Ag2PbMnCl6 [R-3, #148], neutral chlorine-site vacancy, supercell of 30 atoms by r²SCAN => net spin moment of the cell 14 μB, largest spin moment on one atom 4.573 μB
Na3Ba3SbBi2 [P31m], Lu substituting for Ba, 1 in 9 by r²SCAN+rVV10 (remark: doubtful: the moment doesn't fit the electron count, so bands are partly filled on this k-mesh) => net spin moment of the cell 0.852 μB, largest spin moment on one atom 0.168 μB
coesite (silica) [C2/c, #15], bismuth on the silicon site (site 2 of 2), sublattice concentration 1/8 by DFT-LDA => net spin moment of the cell 1 μB, largest spin moment on one atom 0.252 μB
Rb2CuF5 [P4/mmm], Cl substituting for F (5-fold site), 1 in 20 by GGA-PBEsol => net spin moment of the cell 4 μB, largest spin moment on one atom 1.002 μB